{"compound": "Hf4Zr6Rh9AuPb2Bi8", "space_group": "P-4", "method": "r2SCAN", "shear modulus [GPa]": 55, "Young's modulus [GPa]": 145}
{"compound": "InBS2", "space_group": "I4/mcm", "method": "r2SCAN with independent particles and HSE06's gap, at long wavelengths", "long-wave birefringence by independent particles": 0.352, "long-wave refractive index by independent particles": 2.82}
{"compound": "delafossite YCuO2", "space_group": "R-3m", "method": "r2SCAN+rVV10", "density [g/cm³]": 5.04, "energy above competing phases [meV/atom]": 39, "cohesive energy [eV/atom]": 6.16}
{"compound": "In3ZnAs3Te", "space_group": "R3m", "method": "r2SCAN+rVV10", "shear modulus [GPa]": 27, "Young's modulus [GPa]": 69}